We ran r²SCAN on an O atom (bonded to 1 In and 3 Ga; 3.02 Å from the defect) at an O vacancy (charge +2; the missing O was bonded to 3 In and 1 Zn; nearest metals In at 2.2 Å, In at 2.3 Å, In at 2.6 Å, Zn at 2.7 Å and Ga at 3.1 Å) in InGaZnO4 (amorphous, quench rate = 3 K/ps) (remark: not checked against measurements; a learned potential made the glass; without the cell's charged background, about 0.2 eV higher per unit of positive charge; with the core hole its sign may differ) and found that its initial-state O 1s core-level binding energy shift relative to the O average in the defect-free film is 0.73 eV and its initial-state oxygen 1s core-electron binding energy minus that of the same atom without the defect is 0.44 eV. We ran r²SCAN on an O atom (bonded to 4 In; 3.72 Å from the defect) at interstitial H (charge +1; as a hydroxyl; nearest metals In at 2.6 Å, In at 2.7 Å, In at 2.7 Å, In at 2.8 Å and In at 3.0 Å) in amorphous oxide of In and Zn in the atomic ratio 5:1 (remark: not checked against measurements; a learned potential made the glass; without the cell's charged background, about 0.2 eV higher per unit of positive charge; with the core hole its sign may differ) and found that its initial-state O 1s core-level binding energy shift relative to the O average in the defect-free film is 0.11 eV and its initial-state oxygen 1s core-electron binding energy minus that of the same atom without the defect is 0.16 eV.